According to TASK, C_O near the a-HfO2/a-InGaZn4O7 interface (distance from interface 1 into the amorphous InGaZn4O7: 3.7 Å) (remark: one site in one model; one charge is only metastable; the glass itself may hold the carrier; a nearby site is lower; a lower state of another sort isn't counted; includes a wider rearrangement of the stack; an unsure charge correction; the same calculation in HSE06 missed its lab check) has an ε(+6/+4) − E_VBM, a-InGaZn4O7 of -0.53 eV.